r2SCAN+U gives LiMoSiO4 (Cmcm) a V/N of 10 Å^3/atom. HSE06 predicts that Cu2HfTeSeS (C2/m) has a theoretical direct band gap of 1.23 eV, a theoretical Eg^SOC of 0.89 eV and a theoretical minimum direct band gap with spin-orbit coupling of 1.15 eV.